{"formula": "wurtzite gallium(III) nitride", "sg": "P6₃mc, #186", "case": "defect pair of a Be substitutional on Ga and a N vacancy defect, charge state 0", "xc": "r2SCAN", "remark": "such values missed their lab check, which had only other elements", "initial-state contribution to the Ga 2p XPS binding-energy shift from the pristine crystal, averaged over 3 atoms 2.5 Å from the defect centre [eV]": 0.47, "initial-state contribution to the Ga 2p XPS binding-energy shift from the pristine crystal, averaged over 3 atoms 3.8 Å from the defect centre [eV]": -0.02}